Formula  Space group  Case  Theory  Result
AlAg$_8$(001) surface  I4/mmm  t$_{film}$ = 6.1 Å  r²SCAN+SOC  workfunction 4.32 eV
Ga$_4$Au$_3$Ba$_2$Ge  P$\bar{4}$m2  neutral Au monovacancy (4-fold site), supercell of 30 atoms  vdW-DF-cx  average DOS within approximately ±0.4 eV of the Fermi level 0.464 states/eV per atom
TiOs2Si  Fm-3m  -  PET-OMAD-S (machine-learned potential)  mean atomic volume 13.4 A^3/atom
GaZnMg$_{14}$  P$\bar{6}$m2  neutral H at an interstitial site, supercell of 48 atoms  GGA-PBEsol  average DOS within approximately ±0.4 eV of the Fermi level 0.371 states/eV per atom